First-principles data

formula	symmetry	system	functional	remark	result	experiment
ZnO	No. 108	-	r2SCAN meta-GGA	-	formation energy -1.54 eV per atom	ZnO (zincite, P63mc): formation enthalpy = -348.28 kJ/mol, or -1.8048 eV/atom (298 K)
Al₆Ni₂CoRu₃	No. 38	Ag substitutional on Ru (Ag_{Ru}) (next to 8 Al, 2 Co, 1 Ni and 3 Ru), 1 of 6 replaced	vdW-DF3-opt2	doubtful: it includes the strain energy of another functional's geometry	substitution energy 1.33 eV	-
ordered Sr₀.₅Ca₁.₅Ge (110)	No. 26	4.3 Å slab	r2SCAN meta-GGA	doubtful: the k-mesh, or the interpolation on it, may be too coarse	work function 2.23 eV	-
CsBr₃	No. 62	-	r2SCAN meta-GGA	-	calculated smallest direct gap 2.541 eV	-
PdPtRhTi	No. 2	-	r2SCAN meta-GGA	-	elastic Debye temperature 404.4 K	-
MgAcReO6	P312	neutral Re interstitial, 27-atom cell	TM	-	net spin moment of the cell 1 μB; largest spin moment on one atom 0.823 μB	-
Pt2CuAl	P4/mmm	Cd substituting for Cu, 1 in 8	HSE06 hybrid DFT	doubtful: it includes the strain energy of another functional's geometry	substitution energy 0.50 eV	-
Au₃Pd₄Ta₂ (100)	No. 12	8.4 Å slab	HSEsol	-	density of states within about 0.2 eV of the Fermi level 0.282 states/eV per atom	-
RuAsSe (001)	No. 14	8.5 Å slab	DFT (PBEsol)	doubtful: a missing or small moment may come from starting with too little spin, or none	work function 4.88 eV	-
Al₅PAs₂Sb₂	No. 160	neutral Cu interstitial defect (Cuᵢ), 40-atom host supercell	r2SCAN meta-GGA	-	largest shift of a host atom 0.255 Å	-
Pt₂W	No. 191	-	rMS-RPBEl	-	density of states within about 0.4 eV of the Fermi level 0.697 states/eV per atom	-
Ga₂MoTa₂ (100)	No. 127	6.7 Å slab	DFT (PBEsol)	-	surface energy 2.72 J/m²	-